Computed values

With ωB97X-D3(BJ), we obtain for the formation of WO$_2$(SiH$_2$Cl)Cl from WO$_2$Cl$_2$ and SiH$_2$ via gas-phase insertion a reaction entropy at 298 K and 1 bar of -140.2 J/(mol K) and a zero-point contribution to the reaction enthalpy of 15.5 kJ/mol.

Calculations on a 180° domain wall on the (010) plane of Pca2_1 Hf$_{0.964}$Y$_{0.018}$Nb$_{0.018}$O$_2$ (with the tetragonal pattern reversed and the polar layers in register, which is locally Pbca, one random arrangement of 168 sites) with HSE06 on r²SCAN+rVV10 geometries (remark: not checked against measurements; its three steps pass no Y) yield a mean barrier for the wall to move one step, held flat (with oxygen crossing the cation plane) of 306 mJ/m².